We ran rVV10 on Zr3SSe5 [P31m] and found that its formation energy is -1.38 eV/atom.
When Hf2TiN [P63/mmc] is calculated with r2SCAN meta-GGA, the formation energy is -0.94 eV/atom.